DFT results

r2SCAN+rVV10//rev-vdW-DF2 run on the reaction CHCHCHCHCH* + O* → CHCHCHCHC* + OH* on W(110) (remark: the same calculation in rev-vdW-DF2 missed its lab check) finished: reaction barrier referenced to the separately adsorbed reactants = 1.28 eV
r2SCAN on HSE06 geometries run on cubic diindium trioxide, (N(O)–F(i)) defect complex, charge -1, spin 1/2, about C1 symmetry, nucleus: In with 5 O at 2.11 to 2.24 Å and 1 N at 2.19 Å, 2.19 Å from the atom with the most spin (remark: a lower, rearranged state exists; the isotropic part lacks core polarization) finished: ¹¹⁵In isotropic hyperfine constant = -159 MHz, ¹¹⁵In dipolar hyperfine coupling T (A∥ = A_iso + 2T) = -2.68 MHz
r2SCAN+rVV10 run on hydrogen-terminated silicon (111) with one Si-H bond per top-layer atom, etch step (*Si)GeCl3 + HCl(g) → *SiH + GeCl4(g) (HCl breaking the last Ge-Si back bond), 1.15 nm² cell finished: length of the new silicon–hydrogen bond in the reaction product = 1.50 Å
r²SCAN run on amorphous phase of InGaZnO4 (270 K/ps quench), O atom (bonded to 3 In and 1 Ga; to 2 In and 1 Ga without the defect; 3.25 Å from the defect) at an O vacancy (charge +2; the missing O was bonded to 2 In and 1 Ga; nearest metals In at 2.6 Å, In at 2.6 Å, Zn at 2.8 Å, In at 2.9 Å and Ga at 3.1 Å) (remark: such values missed their lab check; a learned potential made the glass) finished: C_Q (e²qQ/h) of ¹⁷O = 4.18 MHz, electric field gradient asymmetry parameter = 0.69
LAK run on La4Al5Br2 (Cmmm), r2SCAN structure, axes c < a < b finished: Sharvin conductance per unit area through the (001) plane = 0.180 ×10¹⁵ S/m², Sharvin conductance per unit area through the (100) plane = 0.113 ×10¹⁵ S/m², Sharvin conductance per unit area through the (010) plane = 0.118 ×10¹⁵ S/m², Sharvin conductance per unit area through the (110) plane = 0.125 ×10¹⁵ S/m², Sharvin conductance per unit area through the (101) plane = 0.177 ×10¹⁵ S/m², Sharvin conductance per unit area through the (011) plane = 0.180 ×10¹⁵ S/m²
r2SCAN+rVV10//rev-vdW-DF2 run on H2 on Rh(211) with 15.0 preadsorbed H atoms per nm², 1.07 nm² cell (remark: the same calculation in rev-vdW-DF2 missed its lab check on clean surfaces; a pose with a barely broken bond is lower; an adsorbed state may be short-lived; only a state on top of the layer, and a chemisorbed one may have been missed; it may split as it lands; the slab's lower magnetic state isn't used) finished: adsorption energy (negative values indicate binding) = -0.06 eV
r²SCAN run on CdS (cadmium monosulfide) (P63mc), Cu on an interstitial site at the deformation-type I2 stacking fault on (0001), charge +1 (remark: not checked against measurements) finished: minimum segregation energy over sites in the planar fault, for the side of the polar fault on which the defect has the lower energy, negative if bound to the fault = -0.006 eV
r²SCAN run on non-crystalline In–Ga–Zn oxide with [In]:[Ga]:[Zn] = 5:1:6, Zn atom (bonded to 4 O; 3.97 Å from the defect) at interstitial H (charge +1; as a hydroxyl; nearest metals Zn at 2.3 Å, In at 2.4 Å, In at 2.5 Å, Zn at 2.6 Å and In at 3.0 Å) (remark: such values missed their lab check; a learned potential made the glass) finished: ⁶⁷Zn C_Q = 29.4 MHz, electric field gradient asymmetry parameter = 0.27
CCSD(T)//ωB97X-D3(BJ) run on gas-phase dissociation GeH2Me2 → GeHMe2 + H (remark: not checked against measurements) finished: bond dissociation energy at 0 K = 3.65 eV
ωB97X-D3(BJ) run on gaseous BiH2⁺, singlet, cation of: bismuth dihydride finished: energy of zero-point vibrations = 0.293 eV
PBEsol on rescaled r2SCAN geometries run on Ir (iridium) (Fm-3m), substrate-free layer, 1.16 nm thick, parallel to the (100) plane, 6 atomic layers, with 6.7 O atoms/nm² adsorbed in an ordered layer on the top face, 300 K, current along [001] (remark: not checked against measurements) finished: width-normalised Sharvin conductance GSh/W = 20.1 G₀/nm, area-normalized ballistic conductance = 1.35 ×10¹⁵ S/m², ballistic conductance per unit area relative to bulk = 0.657, bulk-normalized conductivity (CRTA, same τ as bulk) = 0.381, ballistic conductance relative to the clean film along the same crystal direction = 0.765
HSE06 on r2SCAN geometries run on non-crystalline In–Ga–Zn oxide with [In]:[Ga]:[Zn] = 2:1:2, O atom (bonded to 2 In, 1 Ga and 1 Zn; 2.53 Å from the defect) at an O vacancy holding one H (charge +1; as H on metal; the missing O was bonded to 1 In and 2 Ga; nearest metals Ga at 2.1 Å, Ga at 2.4 Å, In at 2.7 Å, Zn at 3.2 Å and Zn at 3.2 Å) (remark: such values missed their lab check; a learned potential made the glass) finished: C_Q (e²qQ/h) of ¹⁷O = -3.17 MHz
PBEsol ΔSCF on r2SCAN+rVV10 geometries run on bare, unpassivated (001) surface of the C54 polymorph of TiSi2, Pt atom (in C3H9Pt; bonded to 3 C, and to 2 Si and Ti of the surface) of reacted Pt(MeCp)Me3 (split into C3H9Pt (on Si and Ti) and C6H7 (on Ti)), coverage 0.64 per nm² (remark: not checked against measurements; the thin slab distorts; the surface is metastable, as it has a lower form; other products may be lower; less sure for a transition metal in a compound) finished: core-level Pt 4f7/2 binding-energy shift (relative to Pt bonded to 8 C in gaseous Pt(MeCp)Me3, after adding the adsorbate-free surface's work function) = -2.09 eV
r²SCAN run on non-crystalline In–Ga–Zn oxide with [In]:[Ga]:[Zn] = 1:1:2, Zn atom (with a share of the trapped electrons; neighbours O at 1.94, 2.02 and 2.17 Å; nearest metal In at 2.63 Å; 2.33 Å from the defect) at interstitial H (charge -1; as a hydroxyl; nearest metals Zn at 2.3 Å, Zn at 2.4 Å, In at 2.5 Å, Zn at 2.8 Å and Zn at 3.1 Å) (remark: a learned potential made the glass; metals trap two of the electrons, and in HSE06 such forms are almost never as stable as charge +1) finished: increase in s-electron count within the atomic sphere relative to the same atom without the defect = 0.06
HSE run on diamond (carbon), Cd(C), in its lowest form at each charge finished: lowest eigenvalue of the elastic dipole tensor in charge state -1, with the Fermi level at the VBM (positive for lattice expansion) = 36.4 eV, intermediate principal component of the defect elastic dipole in charge state -1, Fermi energy at the valence-band maximum, positive for a defect that expands the host = 49.3 eV, largest elastic dipole eigenvalue at charge -1, Fermi energy at the valence-band maximum (positive if the lattice expands) = 49.3 eV
scalar-relativistic CCSD(T) run on isolated neutral Ar–Co diatomic system, lowest electronic state found, head-on collision, by centre-of-mass energy (remark: not checked against measurements; less sure, as one determinant describes the pair poorly) finished: distance of closest approach at 3 eV = 1.777 Å, distance of closest approach at 10 eV = 1.455 Å, distance of closest approach at 3000 eV = 0.3271 Å
r2SCAN ΔSCF run on amorphous oxide of In and Zn in the atomic ratio 1:1, defect-free (remark: such values missed their lab check; a learned potential made the glass) finished: change in the mean binding-energy difference O 1s less In 3d (relative to crystalline In2O3, mean over 4 quenched samples) = -0.04 eV, change in the mean binding-energy difference O 1s less In 3d (relative to crystalline In2O3, lowest of 4 quenched samples) = -0.14 eV, change in the mean binding-energy difference O 1s less In 3d (relative to crystalline In2O3, highest of 4 quenched samples) = 0.04 eV, 1-sigma scatter of the change in the average XPS binding energy difference O 1s − In 3d (4 quenched samples) = 0.09 eV, change in the mean binding-energy difference O 1s less Zn 2p (relative to crystalline ZnO, mean over 4 quenched samples) = -0.52 eV, change in the mean binding-energy difference O 1s less Zn 2p (relative to crystalline ZnO, lowest of 4 quenched samples) = -0.57 eV
PBEsol + Boltzmann transport with a constant mean free path run on Sn4Li5Na2 (R-3m), r2SCAN structure (remark: not checked against measurements) finished: transverse orbital magnetoresistance ratio averaged over three axes for field times mean free path of 100 T nm = 3.1 %, transverse orbital magnetoresistance ratio averaged over three axes for field times mean free path of 1000 T nm = 120 %, longitudinal orbital magnetoresistance Δρ/ρ at Bℓ = 100 T nm, averaged over three axes = 1.0 %, longitudinal orbital magnetoresistance Δρ/ρ at Bℓ = 1000 T nm, averaged over three axes = 34 %
RPBE//rev-vdW-DF2 run on Ta(NH2)F3* dissociation into TaF3* + NH2* on the nitrogen-terminated (10-11) surface of ε-TaN finished: intrinsic activation energy of the surface step, from the adsorbed reactant = 0.79 eV
ωB97M(2)//PBE0-D3(BJ) run on the gas-phase reaction Ti(OMe)4(SMe2) → Ti(OMe)4 + Me2S (remark: not checked against measurements) finished: bond dissociation enthalpy at 298 K = 34.8 kJ mol⁻¹
B2GP-PLYP-D3(BJ)//ωB97X-D3(BJ) run on gaseous AlCl3(OH2), name: aquatrichloroaluminium (remark: not checked against measurements) finished: vertical IE = 11.23 eV, first adiabatic ionization energy = 10.37 eV, vertical EA = 0.20 eV, adiabatic EA with the anion optimized to a complex of weakly interacting fragments = 0.92 eV, VDE of the anionic complex of weakly interacting fragments = 6.39 eV
RPBE//r2SCAN+rVV10 run on α-cristobalite SiO2(101) with 4.9 NH2/nm², reaction N-H* + SiMe3(NMe2) → N-SiMe3* + HNMe2 (first ligand exchange), 1.63 nm² cell (remark: r2SCAN+rVV10 missed its lab check on barriers; the surface is metastable, as it has a lower form) finished: activation energy from the adsorbed state = 1.50 eV, transition state energy with respect to the isolated reactants = 1.75 eV, Eb,rev referenced to the adsorbed products = 1.61 eV, energetic span δE, max(Ej − Ei) with state j after state i, desorption included = 1.75 eV
scalar-relativistic LDA run on isolated neutral B–V diatomic system, lowest electronic state found, relative to the separate atoms (remark: not checked against measurements) finished: interatomic potential at 0.35 Å = 728.3 eV, interatomic potential at 0.4 Å = 520.4 eV, interatomic potential at 0.45 Å = 384.4 eV, interatomic potential at 0.5 Å = 289.8 eV, interatomic potential at 0.6 Å = 165.7 eV, interatomic potential at 0.7 Å = 92.34 eV
PBE0-D3(BJ)//ωB97X-D3(BJ) run on gaseous ReO2(NMe2), name: (dimethylamido)dioxorhenium (remark: not checked against measurements) finished: vertical IE = 8.32 eV, first adiabatic ionization energy = 8.25 eV, vertical EA = 0.62 eV, EA (adiabatic) = 1.31 eV, first VDE of the corresponding monoanion = 2.30 eV